DFT results

crystal, space group, theory, density of states within about 0.4 eV of the Fermi level [states/eV per atom]
Y4CoCu3, Pmm2, HSEsol, 0.592